{"formula": "am-InGaZnO4", "case": "Zn atom (bonded to 4 O; 3.24 Å from the defect) at interstitial H (charge -1; as a hydroxyl; nearest metals Zn at 2.4 Å, Zn at 2.4 Å, Zn at 2.5 Å, In at 2.7 Å and Ga at 2.8 Å)", "xc": "r2SCAN", "remark": "not checked against measurements; a learned potential made the glass; metals trap two of the electrons, and in HSE06 such forms are almost never as stable as charge +1; includes a lasting rearrangement of the glass; without the cell's charged background, about 0.2 eV higher per unit of positive charge; with the core hole its sign may differ", "Zn 1s BE shift (initial state only) vs. mean Zn BE of the defect-free film [eV]": -0.19, "initial-state chemical shift of the Zn 1s XPS binding energy from the same atom's defect-free value [eV]": 0.24}
{"formula": "vapor-phase abstraction reaction of SiHCl3 with oxygen atoms producing SiCl3 and OH", "xc": "CCSD(T)//ωB97X-D3(BJ)", "remark": "the same calculation in ωB97M-V missed its lab check on activation energies", "enthalpy barrier at 298 K with respect to the free reactants on the triplet potential energy surface [kJ mol⁻¹]": 20.6}
{"formula": "trigonal Ta2N", "sg": "No. 162", "case": "F bound to the N vacancy, most favorable of the nonequivalent N sites, F surrounded by 4 Ta and 2 N atoms", "xc": "r2SCAN", "remark": "rough, from a coarse k-mesh", "trace of the relaxation volume tensor [Å3]": 6.7}
{"formula": "aqueous cleavage of the Si-N bond of SiCl(OH)2-NHSiH3 (a cluster model of nitride with leftover Cl) by HF with H3O⁺", "case": "3 extra explicit H2O, [preassociated etchant] = 1 M, associative mechanism", "xc": "PBE0-D3(BJ)/SMD//B3LYP-D4", "remark": "this method missed its lab check", "free energy of the pre-reaction complex with respect to the isolated reactants at 25 °C [kJ mol⁻¹]": 18.9, "Gibbs free energy of the first transition state (Si-F bond formation) relative to the separated reactants at 25 °C [kJ mol⁻¹]": 50.1, "ΔG of the adduct intermediate with respect to the separate reactants at 25 °C [kJ mol⁻¹]": -21.7, "Gibbs energy of the Si–N cleavage transition state (TS2) at 25 °C measured from the reactants at infinite separation [kJ mol⁻¹]": 8.8, "product-complex free energy at 25 °C, referenced to the free reactants [kJ mol⁻¹]": -59.6}
{"formula": "Ruddlesden-Popper Sr3Ti2O7", "case": "(001) film clamped to the lattice of SrMoO3, space group Cmc21, the ideal Ruddlesden-Popper cell's axes a ≤ b, single domain at 0 K and fixed strain", "xc": "LDA", "remark": "the same calculation in r2SCAN+rVV10 missed its lab check; functionals give different space groups; the cell is polar, so this may be a frozen ferroelectric's response", "effective out-of-plane k value over ±1 MV/cm": 23.4, "out-of-plane polarization change ΔP_⊥ under an applied field of 1 MV/cm [μC/cm2]": 1.98, "energy density ∫E dP on charging to 1 MV/cm along the surface normal [J/cm³]": 0.99}
{"formula": "the reaction CHCCHCC* → CHCCH* + C2* on Mo(110)", "xc": "RPBE//rev-vdW-DF2", "remark": "the barrier may be too low, as DFT didn't follow the whole path", "E_TS − E_IS, with the adsorbed reactant as initial state [eV]": 1.02}
{"formula": "interstitial hydrogen in amorphous indium gallium zinc oxide (In:Ga:Zn = 5:1:6)", "case": "defect charge -1, OH group bound through O to Ga, Zn and In at 2.06, 2.30 and 2.35 Å, respectively, next-nearest O at 2.49 Å from H", "xc": "r2SCAN", "remark": "a learned potential made the glass; this method's wavenumbers just missed their lab check", "harmonic O–H bond-stretching wavenumber [cm^-1]": 3669, "O–H bond length [angstrom]": 0.970, "Bader charge of H [e]": 0.57}
{"formula": "gaseous SiH3(iBu)", "case": "name: isobutylsilane", "xc": "ωB97M-V//ωB97X-D3(BJ)", "weight of C-centered 2p orbitals in the vertical-ionization hole orbital [%]": 62, "weight of H-centered 1s orbitals in the vertical-ionization hole orbital [%]": 17, "weight of Si-centered 3p orbitals in the vertical-ionization hole orbital [%]": 17, "root-mean-square (RMS) radius of the orbital from which the electron is removed in vertical ionization [angstrom]": 2.0}
{"formula": "amorphous Si2N2O with 1.7 NH2, 3.4 OH and 3.4 NH per nm²", "case": "F atom (in C5HF6O2, which has no bond to the surface; bonded to C; one of 6 alike) of reacted hexafluoroacetylacetone (enol) (split into C5HF6O2 (with no bond to the surface) and H (on N)), adsorbed at an areal density of 0.85/nm²", "xc": "r2SCAN ΔSCF on r2SCAN+rVV10 geometries", "remark": "its lab check passed, but had no case like this; one small patch, and a learned potential made the glass; the surface is metastable, as it has a lower form; other products may be lower", "F 1s core-electron binding energy (CEBE) from the adsorbate-free substrate's vacuum level on a scale anchored to one measured line [eV]": 692.52}
{"formula": "bare Ru(0001) surface", "case": "reaction Ru(acac)2(CO)2 → Ru(acac)2(CO)* + CO* (Ru(acac)2(CO)2 = bis(acetylacetonato)dicarbonylruthenium), in-plane cell area 1.57 nm²", "xc": "optB88-vdW//r2SCAN+rVV10", "remark": "r2SCAN+rVV10 missed its lab check on barriers; the adsorbed molecule has a nearly broken bond", "E_a from the adsorbed state [eV]": 0.51}
{"formula": "Na + Rb system (two neutral atoms in free space)", "case": "lowest electronic state found, relative to the separated-atom limit", "xc": "scalar-relativistic MP2", "remark": "not checked against measurements", "interaction energy ΔE_int at 0.2 Å [eV]": 7813.4, "interaction energy ΔE_int at 0.25 Å [eV]": 4910.2, "interaction energy ΔE_int at 0.3 Å [eV]": 3216.4, "interaction energy ΔE_int at 0.35 Å [eV]": 2190.9, "interaction energy ΔE_int at 0.4 Å [eV]": 1551.6, "interaction energy ΔE_int at 0.45 Å [eV]": 1139.0}
{"formula": "zinc blende AlN doped with 33.3% Sc on the cation sites", "case": "cell and ions relaxed to zero stress, single Al32Sc16N48 SQS cell", "xc": "HSE06 on r2SCAN+rVV10 geometries", "remark": "not checked against measurements", "valence-band maximum relative to that of the wurtzite phase, aligned at the anions [eV]": -0.17, "conduction-band offset relative to the wurtzite phase, aligned at the anions [eV]": -0.88}